- zinc-blende CdS: PBEsol bulk modulus 62 GPa [measured: CdS (P63mc): bulk modulus = 64.3 GPa]